SevenNet-0 (machine-learned potential) run on Sc4PtAu2Zn in R-3m, substitutional Cu impurity at the Pt site (Cu_{Pt}), 1-in-4 replacement finished: substitutional energy = 2.1 eV
PBEsol run on InGa2Sb3 in C2, Hg substituting for In, 1 in 6 finished: substitutional energy = 0.1 eV
r²SCAN run on Mg2ZrTiN4 in P2/m, Nb substituting for Zr, 1 in 4 finished: substitutional energy = 1.2 eV
PET-OMat-S (machine-learned potential) run on HfSnTe4 in P3m1, substitutional I impurity at the Te site (I_{Te}) (site 3 of 4), 1-in-16 replacement (remark: doubtful: it includes the strain energy of another functional's geometry) finished: substitutional energy = -0.2 eV
PET-OMat-S (machine-learned potential) run on Ge6Si3C in Cm, Bi substituting for Ge (site 3 of 6), 1 in 18 finished: substitutional energy = 1.6 eV
SG4 run on LaZnSi in P6_3/mmc, substitutional In impurity at the Zn site (In_{Zn}), 1-in-12 replacement (remark: doubtful: it includes the strain energy of another functional's geometry) finished: substitutional energy = 0.2 eV
r2SCAN+D3(BJ)-ATM run on Sc2SbSe in P-6m2, substitutional As impurity at the Sb site (As_{Sb}), 1-in-12 replacement finished: substitutional energy = -0.9 eV
PET-OMAD-S (machine-learned potential) run on Ca8Bi5S in I-4, substitutional Pb impurity at the Bi site (Pb_{Bi}) (site 1 of 2), 1-in-10 replacement finished: substitutional energy = 1.2 eV
r²SCAN run on Sn6Ge5Si in P3m1, substitutional Ga impurity at the Sn site (Ga_{Sn}) (site 4 of 6), 1-in-24 replacement finished: substitutional energy = -0.4 eV
r2SCAN+D3(BJ)-ATM run on lanthanum stannate (La2Sn2O7) in Fd-3m, substitutional Ti impurity at the La site (Ti_{La}), 1-in-8 replacement finished: substitutional energy = 2.8 eV
HSE06 run on rubidium tetracyanoborate (RbBC4N4) in I4_1/a, substitutional In impurity at the B site (In_{B}), 1-in-4 replacement (remark: doubtful: it includes the strain energy of another functional's geometry) finished: substitutional energy = 2.0 eV
HSE06 run on monoclinic zinc diarsenide, substitutional Pt impurity at the Zn site (Pt_{Zn}) (site 2 of 2), 1-in-8 replacement (remark: doubtful: it includes the strain energy of another functional's geometry) finished: substitutional energy = 0.7 eV